1. OH-terminated amorphous SiO2 (4.1 OH/nm²), reaction O-H* + O-SiPh(OMe)2* → (O)2SiPh(OMe)* + MeOH (later ligand exchange; following O-H* + SiPh(OMe)3 → O-SiPh(OMe)2* + MeOH; the grafted Si is bonded to one O of the surface), surface cell area 1.45 nm²: transition-state theory on rev-vdW-DF2//r²SCAN+rVV10 (remark: r2SCAN+rVV10 missed its lab check on barriers; a lower path may exist; may be largely strain; one patch of a glass that a learned potential made) log10 of the rate constant of crossing the barrier in s⁻¹ (100 °C) -9.8, log10 of the rate constant of crossing the barrier in s⁻¹ (200 °C) -5.1, log10 of the rate constant of crossing the barrier in s⁻¹ (300 °C) -2.1, log10 of the rate constant of crossing the barrier in s⁻¹ (400 °C) 0.0
2. H-terminated Si(110) (one H per surface Si atom), etch step (*Si)(*SiH)SiF2 + HF(g) + H2O(g) → (*Si)SiF3 + *SiH2 + H2O(g) (HF breaking the Si-Si chain bond, with H2O as the proton's relay; once the site has reacted with 1 HF), 1.25 nm² supercell: transition-state theory on r²SCAN+rVV10 (remark: this method missed its lab check on barriers; a lower path may exist) log10 of the rate constant of crossing the barrier in s⁻¹ (from the adsorbed state, 25 °C) -7.5, log10 of the rate constant of crossing the barrier in s⁻¹ (from the adsorbed state, 250 °C) 0.3, log10 of the rate constant of crossing the barrier in s⁻¹ (from the adsorbed state, 600 °C) 4.5
3. clean Si(001)-2x1, one Ge in the nearest non-bonded like site of the top layer, reaction GeH4(g) → GeH3* + H* (dissociative adsorption) at the two atoms of one dimer (bare Si and bare Si), surface cell area 2.36 nm²: transition-state theory on HSE06-D3(BJ)//r²SCAN+rVV10 (remark: r2SCAN+rVV10 missed its lab check on barriers) log10 of the rate constant of crossing the barrier in s⁻¹ (from the adsorbed state, 800 °C) 10.3, log10 of the rate constant of crossing the barrier in s⁻¹ (from the adsorbed state, 1000 °C) 10.6